ScLuAl<sub>2</sub>O<sub>6</sub> (P-3m1, #164); DFT-PBEsol; incompressibility 199 GPa
TiNbGe<sub>2</sub>Si<sub>2</sub> (F222, #22); DFT-r2SCAN; incompressibility 151 GPa
MgCd<sub>3</sub>Zn<sub>2</sub>S<sub>6</sub> (P3m1, #156); PET-OMAD-S+D3(BJ) (machine-learned potential); incompressibility 68 GPa
C<sub>5</sub>As<sub>4</sub> (R3c, #161); r2SCAN+D3(BJ) (remark: doubtful: the cell is unstable against strain in DFT); incompressibility 7 GPa
Ir<sub>4</sub>HgIn<sub>3</sub> (P4/mmm, #123); MACE-MPA-0 (machine-learned potential) (remark: doubtful: it relaxed to a cell whose proportions differ from the given one's by over 8%); incompressibility 183 GPa
BaSrZnLaTe<sub>4</sub> (P2/m, #10); PET-OMat-S (machine-learned potential); incompressibility 30 GPa
CuIn<sub>2</sub>BiSe<sub>2</sub> (I-4m2, #119); DFT-PBEsol; incompressibility 50 GPa
AlCu<sub>5</sub> (P2/m, #10); DFT-HSE06; incompressibility 125 GPa
Pt4SiGe3 (Pm); MACE-MPA-0 (machine-learned potential); incompressibility 155 GPa
Cs<sub>2</sub>NiF<sub>5</sub> (P4/mmm, #123); PET-OMat-S (machine-learned potential); incompressibility 23 GPa
LuMn<sub>2</sub>Al<sub>5</sub> (I4/mmm, #139); PET-OMat-S (machine-learned potential); incompressibility 94 GPa
In<sub>3</sub>PAs<sub>2</sub> (I-4m2, #119); GFN1-xTB (tight binding); incompressibility 57 GPa
Fe<sub>2</sub>AgMg<sub>3</sub> (P4/mmm, #123); DFT-PBEsol; incompressibility 82 GPa
Pt<sub>2</sub>Ni<sub>3</sub>Si<sub>4</sub> (P3m1, #156); PET-OMat-S (machine-learned potential); incompressibility 148 GPa
Cr<sub>3</sub>Fe<sub>3</sub>Ge<sub>2</sub> (R32, #155); PET-OMat-S (machine-learned potential); incompressibility 168 GPa
MnAgTl<sub>2</sub>Te<sub>4</sub> (I-42m, #121); DFT-r2SCAN; incompressibility 33 GPa
EuPdRuGe2 (I-4m2); MACE-MPA-0 (machine-learned potential); incompressibility 88 GPa
CdHgZn6Te8 (Cm); Stillinger-Weber (force field); incompressibility 50 GPa
LiMgPtPb (F-43m, #216); DFT-PBEsol; incompressibility 81 GPa
Nb<sub>3</sub>VCr<sub>2</sub>Co<sub>2</sub> (Cmmm, #65); PET-OMat-S (machine-learned potential); incompressibility 200 GPa
MnPtZn<sub>2</sub> (I4/mmm, #139), at 3 GPa; SevenNet-l3i5 (machine-learned potential); incompressibility 145 GPa
Ir<sub>7</sub>In (Fm-3m, #225), on the lattice of Pt7In; DFT-PBEsol; incompressibility 249 GPa
Ba1 Ca1 Hg1 P2 (No. 36); PET-OMat-S (machine-learned potential); incompressibility 45 GPa
ZnGd<sub>3</sub>O (R-3m, #166); SevenNet-0 (machine-learned potential); incompressibility 89 GPa